- INT2 of the aqueous H₂O₂ oxidation of the Ga-As bond in the Ga(OH)₂(H₂O)-AsH₂ cluster model of GaAs, 1 further explicit water, etchant at 1 mol/L, multistep oxidation; at this point: with the bond whole and a new group other than water on the metal: B3LYP-D4/C-PCM Ga-As distance (bond to the leaving group) 2.499 Å